With rev-vdW-DF2, we obtain for Al(CH3O)I2 adsorbed on Al-terminated D023-ZrAl3(110) a length of the C–O bond in the adsorbed state of 1.44 angstrom and a largest Al-I bond length inside the adsorbate of 2.73 angstrom.

With rev-vdW-DF2, we obtain for Hf(CH3O)(MeCp) adsorbed on Si-terminated HfSi(210) (axes b < c < a) a length of the C–O bond in the adsorbed state of 1.43 angstrom.